| crystal | system | functional | remark | binding energy (positive if bound) relative to a free H atom and a free Cl atom (charge +2 before and after) [eV] | binding energy (positive if bound) relative to a free H atom and a free Cl atom (charge +1 before and after) [eV] | binding energy (positive if bound) relative to a free H atom and a free Cl atom (charge 0 before and after) [eV] | binding energy (positive if bound) relative to a free H atom and a free Cl atom (Fermi level at the VBM of Si) [eV] | binding energy (positive if bound) relative to a free H atom and a free Cl atom (Fermi level at mid-gap of Si) [eV] | binding energy (positive if bound) relative to a free H atom and a free Cl atom (Fermi level at the CBM of Si) [eV] |
|---|---|---|---|---|---|---|---|---|---|
| regular Si-Si bond with added H and Cl near the interface of SiO2 on Si(001) (model 2) | z = 1.9 Å into Si, with z = 0 at interface 1 | HSE06 | one site in one model; not checked against measurements | 4.26 | 4.41 | 4.58 | 4.58 | 4.58 | 4.58 |